InGaZnO4 (amorphous), O atom (neighbours Ga at 1.90 Å (which has 4 O), In at 2.18 Å (5 O), In at 2.23 Å (6 O), In at 2.56 Å (6 O)), defect-free, quenched sample 5, 1 eV broadening, energy scale calibrated to ZnO's measured peak
functional: r²SCAN with half a core hole
remark: not checked against measurements; a learned potential made the glass
maximum cross-section σ_max of the 1st of 2 O K-edge absorption peaks: 1.20 Mb
peak absorption cross section at the oxygen K edge (2nd peak out of 2): 0.95 Mb

amorphous In-Ga oxide (In:Ga = 1:1), O atom (neighbours In at 2.09 Å (which has 6 O), In at 2.11 Å (6 O), In at 2.24 Å (5 O), In at 2.26 Å (6 O); 3.19 Å from the defect) at an O vacancy (charge +2; the missing O was bonded to 1 In and 2 Ga; nearest metals Ga at 1.9 Å, In at 2.5 Å, Ga at 2.7 Å, In at 3.4 Å and Ga at 3.5 Å), 1 eV broadening, energy scale calibrated to ZnO's measured peak
functional: LAK with a full core hole on r²SCAN geometries
remark: not checked against measurements; a learned potential made the glass; includes a lasting rearrangement of the glass
maximum cross-section σ_max of the 1st of 3 O K-edge absorption peaks: 0.84 Mb
peak absorption cross section at the oxygen K edge (2nd peak out of 3): 0.83 Mb
O K-edge XAS peak height (absolute cross section, 3rd of 3 peaks): 0.72 Mb